First-principles data

| crystal | symmetry | system | functional | remark | result |
|---|---|---|---|---|---|
| Ga2NV3 | P4132, #213 | after r2SCAN structural relaxation | HSE06 | a lower, magnetic state may exist | ballistic conductance per area (across the (001) plane) 0.130 ×10¹⁵ S/m²; ballistic conductance per area (across the (110) plane) 0.129 ×10¹⁵ S/m²; ballistic conductance per area (across the (111) plane) 0.131 ×10¹⁵ S/m² |
| YAuAl | Pnma | r2SCAN structure, axes b < a < c | r2SCAN + spin-orbit coupling | - | ballistic conductance per area (across the (111) plane) 0.447 ×10¹⁵ S/m² |
| B2OsSc | Pnma, #62 | geometry optimized at the r²SCAN level, axis convention b < a < c | r²SCAN | - | ballistic conductance per area (across the (111) plane) 0.248 ×10¹⁵ S/m² |
| ScRu2 | P63/mmc | r2SCAN structure | r2SCAN + spin-orbit coupling | - | ballistic conductance per area (across the (0001) plane) 0.889 ×10¹⁵ S/m²; ballistic conductance per area (across the (10-10) plane) 0.565 ×10¹⁵ S/m²; ballistic conductance per area (across the (11-20) plane) 0.581 ×10¹⁵ S/m²; ballistic conductance per area (across the (10-11) plane) 0.681 ×10¹⁵ S/m² |
| CdI2-type PdTe2 | - | after r2SCAN structural relaxation | r²SCAN | without dispersion, so weakly bound layers or chains may lie too far apart | ballistic conductance per area (across the (0001) plane) 0.521 ×10¹⁵ S/m²; ballistic conductance per area (across the (10-10) plane) 0.554 ×10¹⁵ S/m²; ballistic conductance per area (across the (11-20) plane) 0.558 ×10¹⁵ S/m²; ballistic conductance per area (across the (10-11) plane) 0.540 ×10¹⁵ S/m² |
| LuCu5 | F-43m | r2SCAN structure | r2SCAN + spin-orbit coupling | - | ballistic conductance per area (across the (001) plane) 0.520 ×10¹⁵ S/m²; ballistic conductance per area (across the (110) plane) 0.550 ×10¹⁵ S/m²; ballistic conductance per area (across the (111) plane) 0.537 ×10¹⁵ S/m² |
| CaCdPd | Pnma, #62 | geometry optimized at the r²SCAN level, axis convention b < a < c | PBEsol | - | ballistic conductance per area (across the (001) plane) 0.467 ×10¹⁵ S/m²; ballistic conductance per area (across the (100) plane) 0.442 ×10¹⁵ S/m²; ballistic conductance per area (across the (010) plane) 0.468 ×10¹⁵ S/m²; ballistic conductance per area (across the (110) plane) 0.503 ×10¹⁵ S/m²; ballistic conductance per area (across the (101) plane) 0.448 ×10¹⁵ S/m²; ballistic conductance per area (across the (011) plane) 0.488 ×10¹⁵ S/m² |
| In2PdSr | Cmcm, #63 | relaxed using the r2SCAN functional, a the shortest axis and b the longest | r2SCAN + spin-orbit coupling | - | ballistic conductance per area (across the (001) plane) 0.454 ×10¹⁵ S/m²; ballistic conductance per area (across the (100) plane) 0.386 ×10¹⁵ S/m²; ballistic conductance per area (across the (010) plane) 0.333 ×10¹⁵ S/m²; ballistic conductance per area (across the (110) plane) 0.381 ×10¹⁵ S/m²; ballistic conductance per area (across the (101) plane) 0.405 ×10¹⁵ S/m²; ballistic conductance per area (across the (011) plane) 0.432 ×10¹⁵ S/m² |